First-principles data

Ta on Zr's site beside an adatom of H in free-standing monolayer 1T-ZrS2 was studied in HSE06 (remark: such sites, shapes and spins missed their lab check), where its dNN(Ta–H), q = -1 equals 1.72 Å, its Bader charge on Ta (q = -1) equals 1.99 e, its dNN(H–Ta), q = -1 equals 1.72 Å and its Bader charge on H (q = -1) equals -0.23 e.